Relaxed structures from a DFT study of Ge on C's site next to interstitial H in C (Fd-3m)

They can include metastable forms, forms that only their symmetry keeps from distorting, and reference structures, such as a clean host or a free molecule. Many lattices were held, and may come from another functional. Learned potentials proposed many of the starting structures, and made any amorphous part.

A supercell with the defect (95 C, 1 Ge and 1 H atoms, charge +1), relaxed in r2SCAN:
97
Lattice="-7.1196 3.5598 3.5598 -7.1196 -5.3397 1.7799 0 1.7799 8.8994" pbc="T T T"
C -4.001 -2.251 1.305
C -2.226 -0.446 1.332
C -6.676 -4.875 2.221
C -4.907 -3.115 2.214
C -3.135 -1.375 2.188
C -4.928 0.424 2.19
C -1.307 0.462 2.189
C -4.129 -0.576 2.992
C -7.554 -4.002 3.09
C -5.812 -2.248 3.114
C -7.558 -0.452 3.122
C -5.786 1.333 3.117
C -10.223 -3.077 3.968
C -6.691 -3.116 4.001
C -4.935 -1.371 3.99
C -8.454 -1.328 4.004
C -6.677 0.447 4.012
Ge -3.112 0.447 4.011
C -8.451 2.22 4.019
C -4.958 2.277 3.994
C -9.221 -3.873 4.767
C -11.131 -2.205 4.879
C -7.543 -2.195 4.9
C -9.342 -0.434 4.883
C -5.784 -0.433 4.898
C -7.564 1.336 4.906
C -5.819 3.151 4.892
C -2.092 -0.573 5.038
C -4.169 1.491 4.989
C -3.306 2.443 5.676
C -8.432 -3.073 5.77
C -10.253 -1.294 5.753
C -6.665 -1.319 5.787
C -8.458 0.446 5.789
C -4.934 0.478 5.826
C -6.688 2.234 5.794
C -1.245 0.371 5.85
H -2.436 1.747 5.951
C -9.367 -2.16 6.633
C -7.552 -4.005 6.687
C -5.778 -2.219 6.673
C -11.136 -0.425 6.666
C -7.564 -0.444 6.677
C -3.995 -0.44 6.678
C -9.348 1.329 6.677
C -5.812 1.337 6.704
C -7.565 3.12 6.68
C -2.067 1.174 6.845
C -6.671 -3.115 7.566
C -12.046 -1.299 7.561
C -8.468 -1.329 7.566
C -4.892 -1.335 7.563
C -10.241 0.447 7.565
C -6.68 0.432 7.58
C -3.109 0.422 7.592
C -8.424 2.187 7.583
C -4.904 2.228 7.574
C -6.677 4.006 7.568
C -7.566 -2.235 8.449
C -5.781 -0.455 8.448
C -11.149 -2.168 8.489
C -12.917 -0.43 8.459
C -9.347 -0.441 8.457
C -11.124 1.33 8.454
C -7.549 1.304 8.456
C -4 1.337 8.456
C -5.783 3.114 8.461
C -6.679 -1.339 9.339
C -12.018 0.448 9.347
C -8.458 0.436 9.349
C -4.896 0.433 9.334
C -6.665 2.201 9.34
C -3.117 2.223 9.345
C -8.426 -3.127 9.38
C -10.237 -1.32 9.356
C -10.219 2.189 9.384
C -9.346 -2.229 10.237
C -5.783 -2.225 10.222
C -7.567 -0.451 10.228
C -11.123 -0.44 10.241
C -5.796 1.322 10.21
C -4.002 3.112 10.228
C -9.344 1.31 10.258
C -7.501 3.076 10.274
C -12.015 -1.336 11.126
C -8.459 -1.332 11.117
C -10.234 0.444 11.125
C -6.684 0.436 11.121
C -8.442 2.205 11.142
C -6.653 3.995 11.141
C -12.897 -0.447 12.015
C -9.347 -0.424 11.993
C -11.119 1.332 12.002
C -9.329 3.091 12.036
C -7.538 4.887 12.04
C -12.017 0.452 12.891
C -10.238 2.211 12.892

A supercell with the defect (95 C, 1 Ge and 1 H atoms, charge +1), relaxed in HSE06:
97
Lattice="-7.1196 3.5598 3.5598 -7.1196 -5.3397 1.7799 0 1.7799 8.8994" pbc="T T T"
C -4.003 -2.252 1.306
C -2.228 -0.446 1.332
C -6.677 -4.875 2.221
C -4.907 -3.116 2.215
C -3.135 -1.376 2.187
C -4.93 0.424 2.19
C -1.306 0.462 2.189
C -4.133 -0.579 2.99
C -7.554 -4.002 3.09
C -5.812 -2.248 3.114
C -7.559 -0.45 3.122
C -5.786 1.333 3.119
C -10.224 -3.077 3.969
C -6.69 -3.117 4.002
C -4.936 -1.372 3.991
C -8.454 -1.328 4.005
C -6.678 0.448 4.012
Ge -3.114 0.444 4.008
C -8.452 2.221 4.017
C -4.955 2.277 3.998
C -9.22 -3.872 4.766
C -11.13 -2.206 4.881
C -7.542 -2.195 4.9
C -9.342 -0.433 4.884
C -5.785 -0.434 4.898
C -7.565 1.337 4.905
C -5.818 3.15 4.894
C -2.091 -0.575 5.039
C -4.168 1.488 4.994
C -3.292 2.426 5.692
C -8.43 -3.072 5.77
C -10.252 -1.296 5.755
C -6.665 -1.319 5.788
C -8.458 0.447 5.788
C -1.244 0.371 5.849
C -4.935 0.475 5.827
C -6.688 2.233 5.794
H -2.381 1.739 5.886
C -9.365 -2.159 6.633
C -7.551 -4.006 6.687
C -5.779 -2.219 6.674
C -11.135 -0.428 6.668
C -7.564 -0.443 6.677
C -3.998 -0.441 6.678
C -9.349 1.329 6.677
C -5.813 1.337 6.705
C -7.565 3.12 6.681
C -2.084 1.191 6.834
C -6.67 -3.114 7.567
C -12.042 -1.303 7.563
C -8.467 -1.327 7.566
C -4.893 -1.336 7.564
C -10.242 0.447 7.565
C -6.681 0.432 7.58
C -3.115 0.424 7.59
C -8.424 2.187 7.583
C -4.905 2.228 7.577
C -6.676 4.006 7.568
C -5.782 -0.455 8.449
C -11.147 -2.17 8.494
C -7.566 -2.233 8.45
C -12.916 -0.432 8.459
C -9.348 -0.441 8.458
C -11.125 1.33 8.455
C -7.55 1.304 8.457
C -4.003 1.336 8.458
C -5.784 3.114 8.462
C -6.679 -1.338 9.34
C -12.018 0.448 9.348
C -8.458 0.437 9.35
C -4.897 0.433 9.336
C -6.667 2.202 9.34
C -3.118 2.224 9.346
C -8.428 -3.122 9.38
C -10.237 -1.319 9.359
C -10.22 2.188 9.385
C -9.346 -2.227 10.239
C -5.784 -2.226 10.223
C -7.568 -0.451 10.23
C -11.123 -0.439 10.242
C -5.798 1.322 10.21
C -4.004 3.113 10.229
C -9.345 1.311 10.259
C -7.503 3.079 10.275
C -12.016 -1.335 11.127
C -8.459 -1.331 11.118
C -10.235 0.445 11.126
C -6.685 0.436 11.121
C -8.444 2.208 11.141
C -6.654 3.996 11.142
C -12.898 -0.446 12.016
C -9.348 -0.423 11.994
C -11.12 1.331 12.004
C -9.332 3.095 12.033
C -7.541 4.889 12.039
C -12.017 0.451 12.893
C -10.238 2.211 12.892

A supercell with the defect (95 C, 1 Ge and 1 H atoms, charge +1), relaxed in PBEsol:
97
Lattice="-7.1196 3.5598 3.5598 -7.1196 -5.3397 1.7799 0 1.7799 8.8994" pbc="T T T"
C -4.003 -2.253 1.305
C -2.228 -0.446 1.332
C -6.677 -4.875 2.221
C -4.908 -3.116 2.215
C -3.135 -1.376 2.188
C -4.931 0.425 2.19
C -1.307 0.46 2.189
C -4.134 -0.58 2.989
C -7.554 -4.002 3.09
C -5.813 -2.249 3.114
C -7.559 -0.451 3.122
C -5.785 1.332 3.119
C -10.225 -3.077 3.969
C -6.691 -3.117 4.002
C -4.937 -1.373 3.992
C -8.454 -1.328 4.005
C -6.677 0.447 4.012
Ge -3.114 0.444 4.009
C -8.453 2.221 4.018
C -4.956 2.276 3.998
C -9.219 -3.871 4.765
C -11.131 -2.207 4.881
C -7.541 -2.195 4.9
C -9.342 -0.434 4.883
C -5.784 -0.434 4.898
C -7.565 1.336 4.905
C -5.818 3.15 4.895
C -2.09 -0.577 5.04
C -4.169 1.488 4.997
C -3.294 2.425 5.693
C -8.43 -3.072 5.77
C -10.254 -1.295 5.754
C -6.665 -1.319 5.788
C -8.458 0.446 5.789
C -1.246 0.372 5.849
C -4.936 0.474 5.827
C -6.689 2.233 5.795
H -2.343 1.769 5.877
C -9.365 -2.159 6.632
C -7.552 -4.005 6.686
C -5.779 -2.22 6.674
C -11.136 -0.428 6.668
C -7.564 -0.443 6.677
C -3.999 -0.441 6.678
C -9.349 1.329 6.677
C -5.814 1.337 6.706
C -7.566 3.12 6.681
C -2.084 1.189 6.835
C -6.672 -3.115 7.567
C -12.043 -1.303 7.563
C -8.467 -1.328 7.566
C -4.894 -1.336 7.564
C -10.242 0.446 7.565
C -6.681 0.431 7.58
C -3.117 0.425 7.588
C -8.424 2.186 7.582
C -4.906 2.228 7.577
C -6.678 4.006 7.568
C -5.782 -0.456 8.449
C -11.147 -2.17 8.495
C -7.567 -2.233 8.45
C -12.916 -0.432 8.46
C -9.348 -0.441 8.459
C -11.125 1.33 8.455
C -7.55 1.304 8.457
C -4.004 1.337 8.457
C -5.785 3.114 8.462
C -6.679 -1.338 9.34
C -12.019 0.447 9.348
C -4.898 0.432 9.335
C -6.668 2.202 9.34
C -3.119 2.223 9.346
C -8.429 -3.123 9.381
C -10.237 -1.319 9.36
C -8.459 0.437 9.35
C -10.222 2.188 9.385
C -9.346 -2.227 10.24
C -5.784 -2.226 10.223
C -7.568 -0.451 10.23
C -11.124 -0.439 10.242
C -5.798 1.321 10.21
C -4.004 3.112 10.23
C -9.345 1.31 10.259
C -7.503 3.078 10.276
C -12.017 -1.335 11.127
C -8.46 -1.331 11.119
C -10.235 0.444 11.126
C -6.685 0.436 11.121
C -8.445 2.207 11.141
C -6.654 3.996 11.143
C -12.898 -0.446 12.016
C -9.348 -0.424 11.994
C -11.12 1.331 12.003
C -9.332 3.095 12.032
C -7.54 4.888 12.04
C -12.018 0.451 12.893
C -10.239 2.211 12.891

A supercell with the defect (95 C, 1 Ge and 1 H atoms, charge +1), relaxed in RPBE:
97
Lattice="-7.1196 3.5598 3.5598 -7.1196 -5.3397 1.7799 0 1.7799 8.8994" pbc="T T T"
C -4.002 -2.252 1.305
C -2.227 -0.446 1.332
C -6.676 -4.874 2.221
C -4.907 -3.115 2.215
C -3.134 -1.376 2.188
C -4.929 0.425 2.19
C -1.307 0.461 2.189
C -4.133 -0.58 2.989
C -7.554 -4.001 3.089
C -5.812 -2.248 3.114
C -7.557 -0.451 3.122
C -5.785 1.332 3.118
C -10.225 -3.077 3.968
C -6.691 -3.116 4.002
C -4.936 -1.372 3.992
C -8.453 -1.328 4.005
C -6.676 0.447 4.012
Ge -3.113 0.446 4.01
C -8.451 2.22 4.018
C -4.958 2.278 3.994
C -9.219 -3.87 4.765
C -11.131 -2.206 4.88
C -7.542 -2.195 4.9
C -9.341 -0.434 4.883
C -5.783 -0.434 4.898
C -7.564 1.336 4.905
C -5.819 3.151 4.894
C -2.089 -0.577 5.041
C -4.172 1.492 4.993
C -3.301 2.439 5.682
C -8.43 -3.072 5.772
C -10.253 -1.294 5.753
C -6.665 -1.319 5.788
C -8.458 0.446 5.789
C -1.244 0.372 5.85
C -4.935 0.476 5.827
C -6.688 2.234 5.794
H -2.41 1.739 5.916
C -9.365 -2.16 6.633
C -7.553 -4.005 6.687
C -5.779 -2.219 6.674
C -11.136 -0.426 6.667
C -7.564 -0.443 6.677
C -3.997 -0.44 6.677
C -9.348 1.33 6.677
C -5.813 1.338 6.705
C -7.566 3.12 6.681
C -2.073 1.179 6.842
C -6.671 -3.114 7.566
C -12.044 -1.3 7.562
C -8.467 -1.328 7.566
C -4.893 -1.335 7.563
C -10.241 0.447 7.565
C -6.68 0.431 7.58
C -3.113 0.423 7.591
C -8.424 2.187 7.582
C -4.904 2.228 7.576
C -6.677 4.006 7.568
C -7.566 -2.233 8.45
C -5.781 -0.455 8.449
C -11.148 -2.168 8.493
C -12.917 -0.431 8.459
C -9.348 -0.441 8.458
C -11.125 1.33 8.455
C -7.549 1.304 8.456
C -4.002 1.337 8.457
C -5.784 3.114 8.461
C -6.679 -1.338 9.339
C -12.018 0.448 9.348
C -8.458 0.437 9.35
C -4.896 0.433 9.335
C -6.666 2.201 9.339
C -3.118 2.223 9.345
C -8.427 -3.124 9.38
C -10.236 -1.319 9.359
C -10.22 2.188 9.385
C -9.346 -2.228 10.238
C -5.783 -2.225 10.222
C -7.568 -0.451 10.229
C -11.123 -0.439 10.242
C -5.797 1.321 10.21
C -4.003 3.113 10.229
C -9.344 1.31 10.259
C -7.501 3.076 10.276
C -12.016 -1.335 11.126
C -8.459 -1.331 11.118
C -10.235 0.444 11.125
C -6.684 0.436 11.121
C -8.443 2.206 11.142
C -6.653 3.996 11.142
C -12.898 -0.446 12.015
C -9.347 -0.423 11.993
C -11.119 1.331 12.003
C -9.33 3.093 12.034
C -7.539 4.888 12.04
C -12.017 0.452 12.892
C -10.238 2.211 12.892
